First-principles data

a mean-field microkinetic model on r2SCAN+rVV10//rev-vdW-DF2 (worse than guessing on published processes) predicts that thermal ALD of Ru on Ru(0001) from Ru(cymene)(tmm), then HCOOH (doses: 10 Pa for 2 s then 100 Pa for 10 s, with 5 s purges, cymene: p-cymene, tmm: trimethylenemethane) (remark: this model missed its lab check; the model has no sink for the precursor's carbon, so any that stays limits growth; self-limited growth, with solid C favoured) has a net growth per cycle (GPC) of Ru at 400 °C of 1.1 atoms/nm².